DFT results

Rb2ClF (P4/mmm) | LDA (remark: doubtful: the cell and its end members may not have kept one structure) | energy of mixing from RbF and RbCl in the Fm-3m structure 116.3 meV/atom